Relaxed structures from a DFT study of these cases, among others:
- the reaction Hf(CH3)2* + F* + CH4(g) → Hf(CH3)3* + HF(g) at a top Hf atom (originally bonded to 6 F) on HfF4(-111)
- the reaction Hf(CH3)3* + F* → Hf vacancy + HfF(CH3)3(g) at a top Hf atom (originally bonded to 6 F) on HfF4(-111)
- the reaction Hf* + 4 F* → Hf vacancy + HfF4(g) at a top Hf atom (originally bonded to 6 F) on HfF4(-111)
- the reaction Hf* + 4 F* + 3 CH4(g) → Hf vacancy + HfF(CH3)3(g) + 3 HF(g) at a top Hf atom (originally bonded to 6 F) on HfF4(-111)
- the etch reaction HfF4(s) + 3 CH4(g) → HfF(CH3)3(g) + 3 HF(g) of bulk HfF4 (C2/c)
- the reaction Hf(CH3)2* + F* + Al(CH3)3(g) → Hf(CH3)3* + AlF(CH3)2(g) at a top Hf atom (originally bonded to 6 F) on HfF4(-111)
- the reaction Hf* + 4 F* + 3 Al(CH3)3(g) → Hf vacancy + HfF(CH3)3(g) + 3 AlF(CH3)2(g) at a top Hf atom (originally bonded to 6 F) on HfF4(-111)
- a top Hf atom (originally bonded to 6 F) carrying 2 CH3 (the surface has 2 F fewer) on HfF4(-111)

They can include metastable forms and reference structures, such as a clean host or a free molecule. Learned potentials proposed many of the starting structures, and made any amorphous part.

A slab (C3F153H9Hf39), relaxed in r2SCAN+rVV10 with the first 69 atoms held:
204
Lattice="12.5099 0 0 -5.5877 14.193 0 0 0 35" pbc="T T F"
F 2.806 2.562 6
F 9.289 7.303 6.003
F 3.25 12.025 6.001
F 7.399 2.317 6.46
F 1.357 7.042 6.458
F 7.832 11.774 6.458
F 9.179 4.508 6.99
F 3.135 9.234 7.002
F -2.896 13.965 7
Hf 2.873 1.562 7.592
Hf 9.352 6.297 7.591
Hf 3.318 11.026 7.593
F 4.962 1.694 7.654
F -1.068 6.424 7.657
F 5.406 11.157 7.656
F 10.967 2.08 7.878
F 4.935 6.812 7.878
F -1.099 11.543 7.879
F 0.926 1.595 8.066
F 7.404 6.326 8.066
F 1.37 11.058 8.068
Hf 6.797 2.468 8.224
Hf 0.766 7.2 8.225
Hf 7.242 11.93 8.226
F 5.95 4.295 8.403
F -0.084 9.026 8.404
F 6.392 13.757 8.407
F 2.838 3.26 8.813
F 9.318 7.992 8.816
F 3.283 12.723 8.813
F 7.476 0.687 8.967
F 1.449 5.42 8.967
F 7.925 10.15 8.967
F 8.323 3.148 9.326
F 2.291 7.88 9.329
F -3.742 12.61 9.329
F 3.163 0.768 9.55
Hf 11.789 1.54 9.489
F 9.638 5.498 9.549
Hf 5.758 6.271 9.489
Hf -0.275 11.001 9.49
F 3.607 10.232 9.551
F 9.937 0.584 9.859
F 3.909 5.311 9.859
F -2.126 10.045 9.86
F 5.786 2.323 10.029
F 0.604 3.093 10.028
F -0.245 7.053 10.029
F 7.082 7.824 10.027
F 6.231 11.78 10.029
F 1.05 12.554 10.03
F 10.603 3.17 10.136
F 4.571 7.9 10.135
F -1.461 12.632 10.136
F 0.861 0.434 10.394
F 7.336 5.162 10.395
F 1.303 9.893 10.395
Hf 2.266 4.192 10.596
Hf 8.743 8.924 10.597
Hf 2.71 13.655 10.597
F 3.833 2.986 11.087
Hf 9.09 4.203 11.057
F -2.197 7.72 11.088
Hf 3.058 8.934 11.057
F 4.281 12.452 11.087
Hf -2.975 13.665 11.057
F 6.87 0.623 11.476
F 0.838 5.354 11.476
F 7.316 10.086 11.477
F 11.561 1.523 11.609
F 5.515 6.23 11.619
F -0.544 10.928 11.616
F 4.405 0.5 11.704
F -1.622 5.226 11.685
F 4.832 9.967 11.71
F 7.511 3.011 11.785
F 1.455 7.769 11.786
F -4.555 12.479 11.779
Hf 5.539 2.188 12.047
Hf -0.5 6.922 12.043
Hf 5.99 11.647 12.052
F 9.232 0.429 12.218
F 3.204 5.137 12.238
F -2.852 9.862 12.247
F 1.706 3.063 12.316
F 8.178 7.783 12.289
F 2.135 12.564 12.365
F 2.088 0.633 12.641
F 9.88 3.03 12.601
F 8.556 5.353 12.632
F 3.828 7.749 12.578
F 2.494 10.088 12.635
F -2.202 12.468 12.586
F 5.478 4.079 12.835
F 5.923 13.563 12.778
F -0.586 8.814 12.896
Hf 10.648 1.277 13.421
F 3.94 2.241 13.444
F -2.102 6.947 13.4
F 4.359 11.725 13.422
Hf 4.613 6.005 13.456
Hf -1.461 10.72 13.47
F 0.126 1.544 13.838
F 6.344 1.554 13.825
F 0.297 6.337 13.819
F 6.606 6.269 13.84
F 0.533 11.049 13.819
F 6.755 11.061 13.831
Hf 2.06 2.124 14.182
Hf 8.536 6.863 14.164
Hf 2.485 11.515 14.159
F 8.751 1.511 14.328
F 2.706 6.274 14.32
F -3.35 10.98 14.36
F 7.899 8.785 14.516
F 1.445 4.052 14.558
F 2.031 13.495 14.747
F 4.732 7.521 14.922
F -1.332 12.271 14.921
F 10.743 0.017 15.047
F 2.666 0.248 14.986
F 10.755 2.739 14.966
F 9.197 4.989 14.963
F 3.151 9.678 14.971
F 4.738 4.825 15.144
F -1.357 9.613 15.229
Hf 7.261 1.17 15.668
F -0.679 4.91 15.73
Hf 1.207 5.91 15.65
F -2.566 7.288 15.676
F 5.795 9.65 15.748
Hf 7.66 10.586 15.723
F 3.93 11.88 15.719
F 5.307 0.203 15.753
F 3.436 2.523 15.758
F 0.979 2.079 16.017
F 7.528 6.818 15.999
F 1.479 11.461 15.974
F 6.503 12.318 15.995
F 6.011 2.694 16.101
F -0.048 7.447 16.12
F 8.543 2.691 16.479
Hf 10.131 4.01 16.493
F 2.728 4.821 16.477
F 2.533 7.384 16.526
Hf -1.971 13.439 16.498
Hf 4.12 8.693 16.558
F -3.467 9.405 16.562
F -3.406 12.035 16.556
F 9.009 0.337 16.721
Hf 4.859 13.162 16.926
Hf 4.41 3.843 17.117
Hf -1.662 8.533 17.15
F 6.127 4.92 17.328
F 1.991 0.22 17.428
F 5.26 7.25 17.414
F 0.121 9.647 17.354
F -0.64 12.096 17.387
F 11.83 0.323 17.521
F 11.365 2.679 17.481
F 8.618 4.944 17.463
F 2.601 9.766 17.486
F 6.859 0.696 17.591
F 0.864 5.605 17.636
F 7.252 10.626 17.676
Hf 1.219 11.259 18.044
F 2.964 12.37 17.964
Hf 0.774 1.848 18.074
F 2.589 2.701 18.089
F -1.609 5.02 18.075
Hf 7.312 6.552 18.054
F 9.282 7.33 18.062
F 4.895 9.702 18.068
F 4.289 0.164 18.171
F -2.024 9.794 18.517
F 5.451 12.203 18.504
F 5.216 2.523 18.569
F 3.981 4.884 18.637
F -0.733 7.394 18.686
F 7.057 8.313 18.819
F 0.418 3.603 19.225
F 0.781 12.997 19.272
Hf 5.863 0.781 19.464
Hf -0.116 5.599 19.482
F 0.738 0.939 19.713
F 7.25 5.662 19.705
F 1.27 10.42 19.717
Hf 6.248 10.424 19.739
F 7.465 1.443 20.194
H 4.911 7.985 20.338
H -3.616 9.546 20.257
F 1.388 6.241 20.4
H -3.745 11.288 20.508
C 8.239 10.332 20.631
F -1.382 5.34 20.845
C 5.068 8.942 20.845
F 4.712 0.689 20.942
H 4.082 9.353 21.092
H 4.59 12.22 21.084
H 6.226 12.889 21.051
C 5.653 11.963 21.189
H 8.108 10.186 21.71
H 5.566 8.728 21.798
H 5.806 11.632 22.22

A slab (C3F153H9Hf39), relaxed in r2SCAN+rVV10 with the first 69 atoms held:
204
Lattice="12.5099 0 0 -5.5877 14.193 0 0 0 35" pbc="T T F"
F 2.806 2.562 6
F 9.289 7.303 6.003
F 3.25 12.025 6.001
F 7.399 2.317 6.46
F 1.357 7.042 6.458
F 7.832 11.774 6.458
F 9.179 4.508 6.99
F 3.135 9.234 7.002
F -2.896 13.965 7
Hf 2.873 1.562 7.592
Hf 9.352 6.297 7.591
Hf 3.318 11.026 7.593
F 4.962 1.694 7.654
F -1.068 6.424 7.657
F 5.406 11.157 7.656
F 10.967 2.08 7.878
F 4.935 6.812 7.878
F -1.099 11.543 7.879
F 0.926 1.595 8.066
F 7.404 6.326 8.066
F 1.37 11.058 8.068
Hf 6.797 2.468 8.224
Hf 0.766 7.2 8.225
Hf 7.242 11.93 8.226
F 5.95 4.295 8.403
F -0.084 9.026 8.404
F 6.392 13.757 8.407
F 2.838 3.26 8.813
F 9.318 7.992 8.816
F 3.283 12.723 8.813
F 7.476 0.687 8.967
F 1.449 5.42 8.967
F 7.925 10.15 8.967
F 8.323 3.148 9.326
F 2.291 7.88 9.329
F -3.742 12.61 9.329
F 3.163 0.768 9.55
Hf 11.789 1.54 9.489
F 9.638 5.498 9.549
Hf 5.758 6.271 9.489
Hf -0.275 11.001 9.49
F 3.607 10.232 9.551
F 9.937 0.584 9.859
F 3.909 5.311 9.859
F -2.126 10.045 9.86
F 5.786 2.323 10.029
F 0.604 3.093 10.028
F -0.245 7.053 10.029
F 7.082 7.824 10.027
F 6.231 11.78 10.029
F 1.05 12.554 10.03
F 10.603 3.17 10.136
F 4.571 7.9 10.135
F -1.461 12.632 10.136
F 0.861 0.434 10.394
F 7.336 5.162 10.395
F 1.303 9.893 10.395
Hf 2.266 4.192 10.596
Hf 8.743 8.924 10.597
Hf 2.71 13.655 10.597
F 3.833 2.986 11.087
Hf 9.09 4.203 11.057
F -2.197 7.72 11.088
Hf 3.058 8.934 11.057
F 4.281 12.452 11.087
Hf -2.975 13.665 11.057
F 6.87 0.623 11.476
F 0.838 5.354 11.476
F 7.316 10.086 11.477
F 11.559 1.523 11.608
F 5.511 6.226 11.619
F -0.542 10.927 11.611
F 4.405 0.501 11.703
F -1.624 5.228 11.687
F 4.83 9.969 11.708
F 7.51 3.014 11.787
F 1.46 7.765 11.785
F -4.553 12.476 11.778
Hf -0.498 6.923 12.042
Hf 5.985 11.65 12.046
Hf 5.539 2.188 12.051
F 9.231 0.432 12.215
F 3.202 5.138 12.244
F -2.846 9.858 12.244
F 1.703 3.058 12.307
F 8.177 7.784 12.292
F 2.146 12.563 12.37
F 2.086 0.631 12.641
F 9.878 3.033 12.603
F 8.556 5.353 12.636
F 3.833 7.752 12.581
F 2.496 10.08 12.645
F -2.198 12.469 12.584
F 5.475 4.079 12.844
F 5.924 13.562 12.769
F -0.577 8.815 12.889
Hf 10.645 1.273 13.422
F 3.937 2.241 13.441
F -2.102 6.953 13.401
F 4.363 11.723 13.43
Hf 4.61 6.01 13.462
Hf -1.454 10.721 13.465
F 0.123 1.545 13.837
F 6.34 1.546 13.829
F 0.294 6.341 13.822
F 6.604 6.271 13.835
F 0.535 11.069 13.808
F 6.751 11.056 13.821
Hf 2.054 2.13 14.176
Hf 8.536 6.859 14.158
Hf 2.49 11.507 14.173
F 8.746 1.507 14.328
F 2.704 6.289 14.326
F -3.35 10.973 14.339
F 1.454 4.064 14.536
F 7.869 8.776 14.521
F 2.028 13.486 14.764
F 4.733 7.521 14.936
F -1.343 12.266 14.925
F 10.741 0.016 15.034
F 2.655 0.251 14.988
F 10.753 2.738 14.969
F 9.203 4.992 14.968
F 3.148 9.673 14.993
F 4.729 4.828 15.157
F -1.341 9.613 15.218
Hf 7.26 1.161 15.676
F -0.666 4.899 15.734
Hf 1.208 5.917 15.653
F -2.568 7.292 15.677
Hf 7.654 10.588 15.686
F 3.921 11.882 15.738
F 5.302 0.191 15.76
F 3.432 2.518 15.752
F 5.761 9.673 15.753
F 0.976 2.112 16.01
F 7.529 6.793 15.99
F 1.458 11.437 15.977
F 6.497 12.308 15.995
F 5.997 2.679 16.102
F -0.051 7.453 16.123
F 8.534 2.7 16.47
Hf 10.133 4.004 16.491
F 2.705 4.802 16.477
F 2.547 7.383 16.544
F -3.443 9.428 16.527
F -3.435 12.042 16.536
Hf -1.983 13.437 16.499
Hf 4.13 8.696 16.589
F 9.017 0.351 16.728
Hf 4.866 13.164 16.944
Hf 4.395 3.828 17.115
Hf -1.674 8.537 17.153
F 6.141 4.88 17.329
F 1.985 0.236 17.427
F 5.288 7.212 17.401
F 0.087 9.651 17.38
F -0.662 12.09 17.395
F 11.855 0.342 17.484
F 11.353 2.683 17.493
F 8.612 4.929 17.482
F 2.616 9.784 17.507
F 6.855 0.7 17.604
F 0.87 5.643 17.645
F 7.231 10.551 17.622
Hf 7.299 6.509 18.034
F 9.239 7.326 18.048
F 2.92 12.392 17.963
Hf 0.772 1.855 18.067
F 2.599 2.705 18.087
F -1.61 5.037 18.059
Hf 1.209 11.268 18.054
F 4.279 0.171 18.164
F 4.917 9.59 18.166
F 5.418 12.271 18.534
F 5.206 2.527 18.578
F 3.983 4.907 18.616
F -2.096 9.738 18.564
F -0.763 7.395 18.691
F 7.036 8.31 18.812
F 0.429 3.629 19.2
H -4.569 12.657 19.241
F 0.753 12.995 19.285
Hf 5.84 0.777 19.471
Hf -0.124 5.607 19.48
F 0.702 1.004 19.731
F 7.21 5.677 19.714
Hf 6.551 10.258 19.727
F 1.225 10.413 19.719
H -3.521 11.453 20.017
C -4.525 11.898 20.028
F 7.431 1.448 20.22
F 1.361 6.262 20.421
H 3.945 11.182 20.359
F -1.403 5.32 20.829
F 4.675 0.679 20.936
C 4.756 10.694 20.907
H -4.644 12.409 20.988
H 8.483 8.855 21.145
H 4.351 9.776 21.348
C 7.453 9.151 21.381
H 6.895 8.234 21.607
H 5.031 11.347 21.744
H 7.484 9.753 22.294

A slab (C3F153H9Hf39), relaxed in r2SCAN+rVV10 with the first 69 atoms held:
204
Lattice="12.5099 0 0 -5.5877 14.193 0 0 0 35" pbc="T T F"
F 2.806 2.562 6
F 9.289 7.303 6.003
F 3.25 12.025 6.001
F 7.399 2.317 6.46
F 1.357 7.042 6.458
F 7.832 11.774 6.458
F 9.179 4.508 6.99
F 3.135 9.234 7.002
F -2.896 13.965 7
Hf 2.873 1.562 7.592
Hf 9.352 6.297 7.591
Hf 3.318 11.026 7.593
F 4.962 1.694 7.654
F -1.068 6.424 7.657
F 5.406 11.157 7.656
F 10.967 2.08 7.878
F 4.935 6.812 7.878
F -1.099 11.543 7.879
F 0.926 1.595 8.066
F 7.404 6.326 8.066
F 1.37 11.058 8.068
Hf 6.797 2.468 8.224
Hf 0.766 7.2 8.225
Hf 7.242 11.93 8.226
F 5.95 4.295 8.403
F -0.084 9.026 8.404
F 6.392 13.757 8.407
F 2.838 3.26 8.813
F 9.318 7.992 8.816
F 3.283 12.723 8.813
F 7.476 0.687 8.967
F 1.449 5.42 8.967
F 7.925 10.15 8.967
F 8.323 3.148 9.326
F 2.291 7.88 9.329
F -3.742 12.61 9.329
F 3.163 0.768 9.55
Hf 11.789 1.54 9.489
F 9.638 5.498 9.549
Hf 5.758 6.271 9.489
Hf -0.275 11.001 9.49
F 3.607 10.232 9.551
F 9.937 0.584 9.859
F 3.909 5.311 9.859
F -2.126 10.045 9.86
F 5.786 2.323 10.029
F 0.604 3.093 10.028
F -0.245 7.053 10.029
F 7.082 7.824 10.027
F 6.231 11.78 10.029
F 1.05 12.554 10.03
F 10.603 3.17 10.136
F 4.571 7.9 10.135
F -1.461 12.632 10.136
F 0.861 0.434 10.394
F 7.336 5.162 10.395
F 1.303 9.893 10.395
Hf 2.266 4.192 10.596
Hf 8.743 8.924 10.597
Hf 2.71 13.655 10.597
F 3.833 2.986 11.087
Hf 9.09 4.203 11.057
F -2.197 7.72 11.088
Hf 3.058 8.934 11.057
F 4.281 12.452 11.087
Hf -2.975 13.665 11.057
F 6.87 0.623 11.476
F 0.838 5.354 11.476
F 7.316 10.086 11.477
F 11.544 1.496 11.597
F 5.515 6.246 11.623
F -0.546 10.92 11.617
F 4.406 0.505 11.708
F -1.626 5.229 11.694
F 4.832 9.953 11.686
F 7.504 3.013 11.777
F 1.459 7.763 11.791
F -4.54 12.465 11.786
Hf -0.497 6.922 12.041
Hf 5.544 2.193 12.056
Hf 5.984 11.636 12.051
F 9.233 0.407 12.223
F 3.208 5.156 12.226
F 8.171 7.743 12.245
F 1.715 3.091 12.329
F -2.856 9.859 12.253
F 2.117 12.581 12.365
F 2.086 0.642 12.637
F 9.853 3.011 12.594
F 8.54 5.343 12.641
F 3.843 7.775 12.607
F 2.473 10.08 12.644
F -2.185 12.475 12.584
F 5.48 4.098 12.806
F 5.942 13.538 12.771
F -0.589 8.813 12.909
Hf 10.652 1.247 13.442
F -2.104 6.947 13.399
F 4.347 11.677 13.375
F 3.944 2.249 13.451
Hf 4.604 6.011 13.461
Hf -1.467 10.73 13.463
F 0.125 1.624 13.79
F 0.29 6.341 13.829
F 0.507 11.055 13.826
F 6.355 1.621 13.861
F 6.589 6.317 13.855
F 6.717 11.004 13.854
Hf 8.535 6.859 14.136
Hf 2.454 11.559 14.139
Hf 2.057 2.136 14.178
F 2.696 6.284 14.295
F -3.363 11.05 14.334
F 8.751 1.42 14.359
F 8.075 8.811 14.406
F 1.477 4.078 14.604
F 1.763 13.474 14.772
F 10.723 2.781 14.942
F -1.327 12.29 14.921
F 10.829 0.059 15.033
F 2.65 0.255 14.983
F 9.141 4.985 14.971
F 4.693 7.496 15.026
F 3.296 9.769 14.953
F 4.718 4.779 15.093
F -1.404 9.615 15.242
F 3.758 12.208 15.545
Hf 7.266 1.143 15.706
Hf 1.229 5.942 15.654
F -2.532 7.215 15.689
Hf 7.701 10.584 15.695
F 5.229 0.301 15.786
F 3.428 2.546 15.768
F -0.684 4.928 15.755
F 6.075 9.364 15.812
F 0.965 2.078 15.984
F 7.524 6.914 15.993
F 1.508 11.237 15.994
F 6.493 12.225 16.047
F -0.048 7.476 16.115
F 6.052 2.726 16.182
F 2.533 7.493 16.446
F 8.567 2.651 16.505
Hf 10.11 4.005 16.477
F 2.784 4.919 16.516
Hf 4.142 8.845 16.546
F -3.505 9.313 16.537
Hf -1.978 13.455 16.501
F -3.367 11.994 16.558
F 9.042 0.255 16.735
Hf 4.394 3.823 17.131
Hf -1.684 8.473 17.118
Hf 4.846 12.995 17.075
F 4.731 10.701 17.234
F 5.993 5.124 17.273
F 1.978 0.211 17.405
F 11.869 0.275 17.399
F 8.525 4.941 17.441
F 0.01 9.628 17.44
F -0.605 12.105 17.355
F 11.326 2.657 17.456
F 6.854 0.631 17.612
F 0.859 5.634 17.637
F 5.274 7.593 17.656
F 2.625 9.626 17.717
F 7.404 10.648 17.749
Hf 0.708 1.797 18.03
Hf 7.312 6.584 18.027
F 2.855 12.322 17.963
F 2.523 2.689 18.057
F -1.669 5.003 18.081
F 9.292 7.257 18.052
Hf 1.186 11.218 18.077
F 4.266 0.148 18.196
F -2.255 9.683 18.54
F 5.206 2.49 18.573
F 3.978 4.778 18.712
F -0.766 7.372 18.672
F 7.266 8.401 18.869
F 5.204 12.747 18.906
F 0.366 3.587 19.194
F 0.73 12.955 19.316
H -2.326 12.046 19.404
Hf 5.839 0.743 19.482
Hf -0.146 5.562 19.471
H -3.847 12.974 19.481
F 0.661 0.946 19.701
F 7.172 5.73 19.691
Hf 8.057 10.253 19.787
F 1.135 10.4 19.764
C -3.3 12.125 19.901
F 7.439 1.431 20.195
F 1.339 6.214 20.415
H 5.382 10.515 20.426
F -1.429 5.358 20.829
H -2.423 8.594 20.88
H -3.096 12.386 20.947
F 4.719 0.683 20.986
C 6.31 10.728 20.971
C -3.407 8.947 21.198
H 6.28 11.791 21.235
H 8.508 8.071 21.48
H 6.29 10.145 21.899
H -3.255 9.529 22.118
